Crystal, Space group, Method, Enthalpy of formation [eV/atom]
Hf2TiIn, P4/mmm, r2SCAN meta-GGA, -0.17
La2PdAl3, P63/mmc, r2SCAN meta-GGA, -0.68